AM05 gives BaSn2O3 [C2/c] (remark: doubtful) a conduction-band effective mass of 0.63 m₀.

vdW-DF3-opt2 predicts that BiAlF6 [R-3] (remark: doubtful: it relaxed to a cell whose proportions differ from the given one's by over 8%) has a conduction-band effective mass of 0.94 m₀.